DFT results

compound & space group & functional & calculated energy band gap [eV] \\
\hline
KNaTa2O6 & Amm2, no. 38 & HSE06@PBE & 4.02 \\